With DFT-PBEsol, we obtain for YLu2TaO7 in Cmcm, #63 a calculated maximum gap around the Fermi energy of 3.243 eV and a calculated E_gap (HOMO-LUMO) of 3.243 eV.
Calculations on Mg3Pb4S7 in R-3m, #166 with DFT-HSE06 yield a calculated maximum gap around the Fermi energy of 0.460 eV and a calculated E_gap (HOMO-LUMO) of 0.460 eV.
Calculations on In3GaP3As in P3m1, #156 with HSEsol yield a calculated maximum gap around the Fermi energy of 0.770 eV and a calculated E_gap (HOMO-LUMO) of 0.770 eV.
Calculations on a nitrogen atom occupying an oxygen lattice site (N_O) (next to 1 Fe) in K2NaFeO3 in Cmme, #67 (substituted fraction x = 1/12) with DD-PBE0 yield a calculated maximum gap around the Fermi energy of 2.556 eV, a calculated E_gap (HOMO-LUMO) of 2.556 eV, a net spin magnetization integrated over the cell of 1 μ_B and a highest spin moment of any atom of 3.831 μ_B.
With CAM-B3LYP, we obtain for In2Ga2P3As in P1, #1 a calculated maximum gap around the Fermi energy of 3.732 eV and a calculated E_gap (HOMO-LUMO) of 3.732 eV.
Calculations on a sulfur atom occupying an antimony lattice site (S_Sb) in RaCa2Sb2 in P-3m1, #164 (substituted fraction x = 1/12) with DFT-PBEsol yield a calculated maximum gap around the Fermi energy of 1.232 eV and a calculated E_gap (HOMO-LUMO) of 0.000 eV.
Calculations on the neutral hafnium vacancy (V_Hf) in Ba2SrHf2O7 in I4/mmm, #139 (24 atoms per supercell) with DFT-HSE06 yield a calculated maximum gap around the Fermi energy of 3.002 eV, a calculated E_gap (HOMO-LUMO) of 0.000 eV, a net spin magnetization integrated over the cell of 4 μ_B and a highest spin moment of any atom of 0.907 μ_B.
Calculations on a germanium atom occupying an arsenic lattice site (Ge_As) in Sr2As in I4/mmm, #139 (substituted fraction x = 1/10) with DFT-HSE06 yield a calculated maximum gap around the Fermi energy of 0.280 eV, a calculated E_gap (HOMO-LUMO) of 0.000 eV, a net spin magnetization integrated over the cell of 1 μ_B and a highest spin moment of any atom of 0.027 μ_B.
Calculations on Zn6SeTe5 in Pmm2, #25 with GW (G0W0 from r2SCAN) yield a calculated maximum gap around the Fermi energy of 2.222 eV and a calculated E_gap (HOMO-LUMO) of 2.222 eV.
Calculations on Cd substituting for Si in ilmenite-type ZnSiO3 in R-3 (1 in 14) with DFT (LDA) yield a calculated maximum gap around the Fermi energy of 2.982 eV and a calculated E_gap (HOMO-LUMO) of 0.258 eV.
Calculations on FeWO4Cl in P4/nmm, #129 with TASK (remark: not the ground state) yield a calculated maximum gap around the Fermi energy of 2.288 eV and a calculated E_gap (HOMO-LUMO) of 2.288 eV.
With SCAN, we obtain for the neutral lead vacancy (V_Pb) (site 2 of 3) in Pb5SnTe6 in P2/m, #10 (24 atoms per supercell) a calculated maximum gap around the Fermi energy of 0.664 eV and a calculated E_gap (HOMO-LUMO) of 0.000 eV.